Simulation summary

K2Ag3BH4 in P3; DFT (r2SCAN); enthalpy of formation -0.2 eV/atom
NaCu3Sb5 in P6/mmm; DFT (r2SCAN); enthalpy of formation 0.1 eV/atom
AlInO$_{4}$Si in #173; r2SCAN+rVV10; enthalpy of formation -2.6 eV/atom
AsCa$_{3}$Cl$_{3}$ in #221; r2SCANh; enthalpy of formation -2.3 eV/atom
chalcopyrite N$_{2}$NaP in #122; DFT (r2SCAN); enthalpy of formation -0.8 eV/atom
BiFS in #19; r2SCAN+rVV10; enthalpy of formation -1.4 eV/atom
α-SSn in #62; r2SCAN+rVV10; enthalpy of formation -0.5 eV/atom [experimental value: formation enthalpy = -100 kJ/mol, or -0.518 eV/atom (298 K)]
OSc$_{3}$Zn in #221; DFT (r2SCAN); enthalpy of formation -1.5 eV/atom
Hg$_{3}$KLi$_{2}$ in #191; DFT (r2SCAN); enthalpy of formation -0.3 eV/atom
Lu$_{5}$Pb$_{3}$ in #193; r2SCAN+rVV10; enthalpy of formation -0.6 eV/atom
KGeIO6 in P312; DFT (r2SCAN); enthalpy of formation -1.2 eV/atom
Br$_{3}$NaSn in #173; r2SCAN+rVV10; enthalpy of formation -1.2 eV/atom
HgInNb$_{3}$Ti$_{3}$ in #25; DFT (r2SCAN); enthalpy of formation -0.1 eV/atom
Y2Pt in Pnma; DFT (r2SCAN); enthalpy of formation -1.0 eV/atom
Cs$_{2}$F$_{6}$Pb in #164; hybrid DFT (HSE06); enthalpy of formation -2.5 eV/atom
CuHgTaTe$_{4}$ in #82; r2SCAN+rVV10; enthalpy of formation -0.1 eV/atom